Computed values

| crystal | case | functional | Si-As Wiberg bond order (bond to the leaving group) | intrinsic atomic orbital charge on the central Si [e] | intrinsic atomic orbital charge on the leaving As [e] |
|---|---|---|---|---|---|
| third transition state in the aqueous cleavage of the Si-As bond of SiF3-AsH2 (a cluster model of arsenic-doped silicon) by HF2⁻ | 3 further explicit waters, etchant at 1 mol/L, associative path; at this point: Si-As breaks and 2 H transfers | ωB97M-V/SMD//B3LYP-D4 | 0.60 | 1.85 | -0.10 |